DFT results

According to r²SCAN, Na incorporated on the Sr sublattice in Pt₉Ca₂Sr (space group R-3m) (1 in every 4 substituted) has a lattice constant a of 5.400 Å, a lattice constant c of 26.39 Å, a mean distance from the doped site to its 20 nearest neighbours of 3.387 Å and a change in volume per atom of -0.584 %.
At the GGA-PBEsol level, Ta₂ZnN₄ (space group Fd-3m) shows a lattice constant a of 8.700 Å, a density of 9.749 g/cm³, a mean distance to the nearest neighbour of 2.054 Å and a mean distance from Ta to its 6 nearest neighbours of 2.089 Å.